GaAl3Sb4 [P-43m]
functional: LDA
energy of mixing from AlSb and GaSb in the F-43m structure: 2.643 meV/atom